First-principles data

Within AM05, YInTeSe(112̄0) surface (R3m) (thickness t = 4.2 Å) (remark: doubtful: it includes the strain energy of another functional's geometry) is found to have a surface energy per unit area of 0.4 J/m^2.

A neutral O interstitial in SnSiO4 (P21) (24-atom cell, from the pure elements) was studied in GGA-PBEsol (remark: doubtful: it includes the strain energy of another functional's geometry), where its defect formation enthalpy ΔHf equals 1.2 eV.

Substitutional scandium on the tantalum site (ScTa) in TaRu (R3̄m) (on 1 of 16 sublattice sites) was studied in GGA-PBEsol, where its D(E) averaged from about 0.4 eV below to about 0.4 eV above EF equals 1.009 states/eV per atom.

thorium oxide selenide(100) surface (P4/nmm) (thickness t = 6.0 Å) was studied in GGA-PBEsol, where its E_vac − E_CBM equals 2.8 eV.

Within vdW-DF, chalcopyrite silver gallium disulfide(110) surface (thickness t = 4.1 Å) is found to have an E_vac − E_CBM of 3.7 eV.

Within rVV10, Br substituting for Te (site 2 of 3) in VMoSTe3 (P3m1) (1 in 12) is found to have a lattice parameter along the a axis of 3.495 Å, a lattice parameter c of 13.61 Å, an average of the 3 shortest interatomic distances from the doping site of 2.584 Å and a per-atom volume change ΔV/V0 of -1.117 %.

Within GGA-PBEsol, a neutral vacancy on the oxygen sublattice (VO) (site 2 of 4) in ordered Hf₀.₅Zr₀.₅O₂ (Pc) (24-atom cell, chemical potentials of the pure elements) (remark: doubtful: it includes the strain energy of another functional's geometry) is found to have a defect formation enthalpy ΔHf of 6.4 eV.

Within HSE06@PBE, ordered Ge₀.₂₅Si₀.₇₅O₂(001) surface (Immm) (thickness t = 9.1 Å) is found to have a calculated lowest direct band-gap energy E_dir of 4.171 eV.

Within HSE, a neutral vacancy on the arsenic sublattice (VAs) (site 2 of 5) in In₆PAs₅ (P1) (supercell of 24 atoms) is found to have a calculated maximum gap around the Fermi energy of 0.339 eV and a calculated E_gap (HOMO-LUMO) of 0.000 eV.

Substitutional selenium on the phosphorus site (SeP) in boron subphosphide (R3̄m) (on 1 of 4 sublattice sites) was studied in GGA-PBEsol, where its calculated maximum gap around the Fermi energy equals 1.671 eV and its calculated E_gap (HOMO-LUMO) equals 0.000 eV. In the lab, undoped B6P (rhombohedral, R-3m) shows a band gap of 3.4 eV (298 K, indirect).

Within LDA, silver tantalate(112̄0) surface (R3̄c) (thickness t = 5.5 Å) is found to have an E_vac − E_CBM of 3.8 eV.

body-centered cubic columbium(111) surface (thickness t = 17.9 Å) was studied in LDA, where its calculated E_gap equals 0.0 eV. Experimentally, bulk Nb (Im-3m) has a band gap of 0 eV (a metal, no gap).

NaMnP (P4/nmm) was studied in GGA-PBE, where its E_form equals -0.5 eV atom⁻¹.

Within PET-OMAD-S (machine-learned potential), La₃Y (P6₃/mmc) (remark: doubtful: it relaxed to a cell whose proportions differ from the given one's by over 8%) is found to have an E_form of 0.1 eV atom⁻¹.

Within GGA-PBEsol, α-cristobalite-like carbon dioxide(100) surface (thickness t = 8.1 Å) is found to have an E_vac − E_CBM of 3.6 eV.

Cd₄Se₂STe (Pmm2) was studied in Stillinger-Weber (force field), where its Voigt–Reuss–Hill shear modulus equals 29.27 GPa, its Hill Young's modulus EH equals 73.89 GPa, its frequency of the highest optical mode at Γ in the computed cell equals 349.3 cm^-1, its ΔH_mix relative to Cd₄S₃Te (Pmm2) and Cd₄Se₃Te (Pmm2) equals 0.819 meV per atom, its isotropic Poisson ratio (VRH) equals 0.262 and its longitudinal wave velocity of the polycrystalline aggregate equals 4.022 km s⁻¹.